Crystal	Symmetry	Case	Theory	Remark	Result
Ir4Cu	I4/m	-	MACE-MPA-0 (machine-learned potential)	without LO-TO splitting	ω_max(Γ) 175 cm⁻¹
trigonal ordered Sr0.25Ca0.75Cu	P3m1, #156	uniaxial [1-100] strain of +1%	DFT (r2SCAN)	-	cell length a 4.215 Å; c-axis lattice parameter 14.50 Å; density ρ 3.463 g/cc; average nearest-neighbor distance ⟨dNN⟩ 2.741 Å; minimum first-shell distance around Sr 3.178 Å; d_max from Sr to its first coordination shell 3.207 Å
orthorhombic Li4CoN2	Immm, #71	-	DFT (r2SCAN)	-	net magnetic moment μ 0.43 μB per atom
monoclinic ordered In2SSe1.5Te0.5	Pm, #6	-	r2SCAN+rVV10	-	optical transition energy (median) 4.405 eV